DFT results

| Formula | Symmetry | System | Method | Average transverse strain [%] |
|---|---|---|---|---|
| rhombohedral B2PSb | R3m | +3% uniaxial strain along [0001] | DFT-PBEsol | -0.333 |
| β-lithium nitride | - | -3% uniaxial strain along [1-100] | DFT-PBEsol | 0.628 |
| trigonal LaAl2Ge2 | P-3m1 | -1% uniaxial strain along [0001] | DFT-PBEsol | 0.357 |
| rhombohedral germanium carbide (GeC) | R-3m | -1.2% uniaxial strain along [0001] | DFT-PBEsol | 0.105 |
| moissanite-6H (silicon carbide) | - | +0.8% uniaxial strain along [0001] | DFT-PBEsol | -0.073 |
| ScGaAl2N4 | P4mm | +1% uniaxial strain along [001] | DFT-PBEsol | -0.289 |
| hexagonal lanthana | - | +0.5% uniaxial strain along [11-20] | DFT-PBEsol | -0.211 |
| trigonal GaAl2P2Sb | P3m1 | +2% uniaxial strain along [0001] | DFT-PBEsol | -0.392 |
| tetragonal B2NP | P-4m2 | -0.5% uniaxial strain along [001] | DFT-r2SCAN | 0.100 |
| tetragonal Ge2SiC | P-4m2 | -3% uniaxial strain along [001] | DFT-r2SCAN | 0.850 |
| Ti2CGe MAX phase | - | -0.75% uniaxial strain along [0001] | DFT-PBEsol | 0.202 |
| trigonal TiSiC2 | P3m1 | +1.5% uniaxial strain along [11-20] | DFT-r2SCAN | -0.474 |